Calculated properties

PBEsol gives NbVGe2Sb2 [P4mm] a density of states within about 0.4 eV of the Fermi energy of 0.341 states/eV per atom.
PBEsol gives HfWTi2O8 [P-4m2] an E_f of -2.9 eV atom⁻¹.
PBEsol predicts that Hf4AlP [P4/mcc] has an elastic constant C33 of 243.6 GPa, an elastic constant C44 of 109.4 GPa, a ν (Hill average) of 0.241, a polycrystalline longitudinal sound velocity of 4.659 km s⁻¹, an aggregate shear-wave velocity V_S of 2.723 km s⁻¹ and a Debye temperature from elastic constants of 340.4 K.
PBEsol gives Co3Pd2CuSe8 [R3m] a density of states within about 0.4 eV of the Fermi energy of 0.471 states/eV per atom.
r2SCAN+SOC predicts that ZrS [P4/nmm] has a density of states within about 0.4 eV of the Fermi energy of 0.584 states/eV per atom.
HSE06 gives Sb substituting for Ge (site 2 of 3) in Sr2Pd3InGe4 [C222] (1 in 12) a substitution energy of -0.2 eV.
HSE06 predicts that YCu4Ga [Cmmm] has a density of states within about 0.4 eV of the Fermi energy of 0.362 states/eV per atom.
r²SCAN predicts that the (10-11) surface of VW8Mo4 [R-3m] (3.8 Å film) has a density of states within about 0.2 eV of the Fermi energy of 1.083 states/eV per atom.
HSE06 gives the (010) surface of V2CuGa [P21/m] (7.8 Å film) (remark: doubtful: it includes the strain energy of another functional's geometry) a surface energy of 2.1 J/m^2.
PET-OMAD-S (machine-learned potential) predicts that Y4AgZn [P4/mmm] has an elastic constant C44 of 40.96 GPa, a ν (Hill average) of 0.271, a polycrystalline longitudinal sound velocity of 3.947 km s⁻¹, an aggregate shear-wave velocity V_S of 2.213 km s⁻¹ and a Debye temperature from elastic constants of 249.1 K.
TASK predicts that a neutral missing aluminum atom in huntite-type NdAl3B4O12 (40-atom cell) (remark: doubtful) has a net μ_spin per cell of 6.503 Bohr magnetons and a highest spin moment of any atom of 2.704 Bohr magnetons.
r²SCAN gives the (110) surface of Cr4Fe5 [I4/mmm] (11.8 Å film) a work function φ of 5.0 eV.
LDA predicts that Fe2Al3Si [Fd-3m] has a density of states within about 0.4 eV of the Fermi energy of 0.590 states/eV per atom.
HISS predicts that substitutional boron on the selenium site in a sheet of Pd2Te2SeS (1 in 4) (remark: doubtful) has a work function φ of 6.6 eV.
mBEEF gives a neutral native zinc interstitial in Cd5ZnS5Te [P3m1] (36-atom cell) a calculated width of the largest electronic gap close to E_F of 0.556 eV and a calculated HOMO-LUMO gap of 0.556 eV.
PBEsol predicts that ZrTaC2(100) [P4/nmm] (9.6 Å film) has a work function φ of 3.6 eV.